DFT results

## BaGe3 in I4/mmm
r2SCAN+rVV10 results
B$_{0}$: 51 GPa

## Ge$_{2}$IrO$_{6}$ in Cmmm, orthorhombic
r2SCAN results
B$_{0}$: 269 GPa

## Li$_{2}$Y$_{14}$SnSi$_{15}$ in Pmm2, orthorhombic
r2SCAN results
B$_{0}$: 79 GPa

## Rb$_{2}$MgAlGe$_{2}$ in P$\bar{4}$m2, tetragonal
PBEsol results
B$_{0}$: 17 GPa